{"compound": "wurtzite MgO", "space_group": "P6₃mc", "method": "PBE", "computed minimum direct energy gap [eV]": 3.497, "lab value": "MgO (Fm-3m): band gap = 7.83 eV"}
{"compound": "AlCl₃", "space_group": "C2/m", "system": "uniaxial strain ε = -0.5% along [010]", "method": "GW (G₀W₀@PBE)", "computed minimum direct energy gap [eV]": 7.947}
{"compound": "ZnCl₂", "system": "2D sheet", "method": "HSE06@PBE", "computed minimum direct energy gap [eV]": 5.963}
{"compound": "SnGeSi2O8", "space_group": "Cmm2", "method": "HSE06@PBE", "computed minimum direct energy gap [eV]": 4.354}